According to PBEsol, Ba3C8Sr (C2) has a lowest optical phonon at the zone centre (negative if imaginary) of 47.86 cm⁻¹.
At the PET-OMat-S (machine-learned potential) level, AsFe2PSr (I4mm) shows a volume of 17.4 Å³/atom.
At the r2SCAN+rVV10+SOC level, Cs2HgClBr3 (Immm) (+0.5% biaxial strain in the (100) plane) shows an energy relative to the unstrained cell of 0.215 meV/atom and a mean in-plane stress, positive in tension of 0.185 GPa.
At the HSE06 level, AlAs2In3P2 (Amm2) shows an energy of formation of -0.41 eV/atom.